Computed values

We ran DFT-r2SCAN on an O atom (bonded to 3 Ga; 2.90 Å from the defect) at an O vacancy with one H 3.9 Å away (charge -1; as H on metal; the missing O was bonded to 2 Ga and 2 Zn; the metals nearest to the vacant site are Ga at 1.4 Å, Ga at 1.7 Å, Ga at 2.1 Å, Ga at 3.0 Å and Ga at 3.6 Å) in Ga-Zn-O in the amorphous phase (Ga:Zn at. ratio 5:1) (remark: such values missed their lab check; a learned potential made the glass; metals trap two of the electrons) and found that its NQCC C_Q for ¹⁷O is 6.54 MHz and its electric field gradient asymmetry parameter is 0.05.
When a 4-atom Rh cluster on hydroxylated monoclinic HfO2(-111), with 2.3 terminal OH and 2.3 bridging OH per nm² (lowest flat-lying form) is calculated with r2SCAN+rVV10 (remark: the flat form isn't level), the shortest Rh-Rh internuclear distance in the cluster is 2.43 Å, the shortest distance to a surface O atom is 1.96 Å, the q_B(cluster) is 0.12 e, the cluster net spin magnetic moment from Hirshfeld analysis is 2.0 μ_B and the E_adh (vs. isolated cluster at its as-adsorbed geometry, positive if bound) is 4.91 eV.